O2 interstitial in amorphous In-Zn oxide with a cation ratio of In:Zn = 2:1; DFT-HSE06 (remark: a learned potential made the glass; not checked against measurements, and a related check on crystals missed); standard deviation over sites beside voids of the transition level (0/-2) 0.23 eV; standard deviation over sites beside voids of the transition level (0/-1) 0.30 eV; standard deviation over sites beside voids of the transition level (-1/-2) 0.37 eV